Calculated properties

When O-vacancy defect near the interface of an amorphous SiO2 film on amorphous InGaZnO4 (model #2) (site in the amorphous SiO2 film, 4.4 Å off interface 1, CN = 2 (Si)) is calculated with HSE06 (remark: one site in one model; shallow levels aren't counted; a nearby site is lower; a lower state of another sort isn't counted), the thermodynamically stable charge state with EF at the valence band maximum of amorphous InGaZnO4 is 2 e and the most stable charge state when EF lies at the CBM of a-InGaZnO4 is 0.00 e.

We ran TASK on V_O with H and F added, near the amorphous Al2O3/amorphous InGaZnO4 interface (at a depth of 2.4 Å in amorphous InGaZnO4 from interface 1) (remark: one site in one model; shallow levels aren't counted) and found that its thermodynamically stable charge state with EF at the valence band maximum of amorphous InGaZnO4 is 2 e and its most stable charge state when EF lies at the CBM of a-InGaZnO4 is 0.00 e.